First-principles data

## unpassivated Si(100) reconstructed into asymmetric dimers with p(2×2) periodicity, band of the Hf-N stretch of N bonded to two C and Hf (mixed with the rock of CH3 bonded to C; skeletal bend at N bonded to two C and Hf; 2 modes per cell) at the reacting site after the step Hf(NEtMe)4 → Hf(NEtMe)3* + NEtMe*, cell area 1.2 nm²
r2SCAN+rVV10 results
remark: the product may have lower forms
harmonic wavenumber (intensity-weighted mean): 581 cm-1
harmonic wavenumber with D in place of H: 505 cm-1

## quartz (O<sub>2</sub>Si) in #154, N substituting for O, charge +1, C1 symmetry, local vibrational mode: the only one, an asymmetric Si-N-Si stretch, in a phonon gap
r2SCAN results
remark: its lab check passed, but had no case like this; may lie within the host's longitudinal optical band
harmonic wavenumber: 898 cm-1

## β-Si<sub>3</sub>N<sub>4</sub>(0001) with surface densities of 6.0 nm⁻² for NH<sub>2</sub> and 6.0 nm⁻² for NH, band of the symmetric N-H stretch of hydrogen-bonded NH2 bonded to Si (one mode per cell) at the reacting site after the step N-H* + Hf(MeCp)2Me(OMe) → N-Hf(MeCp)2(OMe)* + CH4, cell area 1.5 nm²
rev-vdW-DF2 results
remark: such values missed their lab check in r2SCAN+rVV10; the product may have lower forms
harmonic wavenumber: 3382 cm-1

## alpha-Ge, substitutional O atom, at the measured lattice, charge -2, Cs symmetry, local vibrational mode: the 2nd highest of 2
RPBE results
harmonic wavenumber (64-site cell, one k-point): 292 cm-1

## monoclinic HfO2 in P21/c, Zr on Hf's site next to interstitial O, charge 0, at a 3-fold site of O, C1 symmetry, local vibrational mode: the only one, mainly a stretch of O-O
r2SCAN results
remark: its lab check passed, but had no case like this
harmonic wavenumber: 924 cm-1
harmonic wavenumber (¹⁸O in place of ¹⁶O at the defect's O): 898 cm-1
harmonic wavenumber (¹⁸O in place of ¹⁶O at an O 1.48 Å from the defect's O): 898 cm-1

## hydroxylated α-Al<sub>2</sub>O<sub>3</sub>(0001) with a bridging OH density of 15.3 nm⁻², band of the bend of OH bonded to two Al (the 4th highest in wavenumber of 5 such; one mode per cell) at the reacting site after the step O-H* + MoCl5 → O-MoCl4* + HCl, cell area 1.4 nm²
PBEsol results
remark: such values missed their lab check in r2SCAN+rVV10; the product may have lower forms
harmonic wavenumber: 822 cm-1

## 4H-SiC in P63mc, Si on C's site next to interstitial F, 4H polytype, charge +1, Cs symmetry, local vibrational mode: the highest of 2, in a phonon gap
HSE06 at r2SCAN's lattice results
remark: its lab check passed, but had no case like this
harmonic wavenumber: 706 cm-1